Calculated properties

compound; symmetry; case; theory; result
CsMnC3N3; Fm-3m; -2.25% uniaxial strain along [111], other dimensions held; WC; "density of states within about 0.4 eV of the Fermi level 0.223 states/eV per atom; spin polarisation near the Fermi level -92.10 %; largest spin moment on one atom 1.395 μB"
VPd2Au; R-3m; -; LDA; theoretical band gap 0.00 eV
TiPt2SSe5; Cm; -; rev-vdW-DF2; formation energy -0.64 eV per atom
Cd3Hg2SeTe4; R3m; -; Stillinger-Weber (force field); "shear modulus (Hill average) 18.93 GPa; Young's modulus (Hill average) 49.73 GPa; elastic constant C11 71.93 GPa; elastic constant C12 31.77 GPa; elastic constant C13 29.51 GPa; elastic constant C33 74.72 GPa"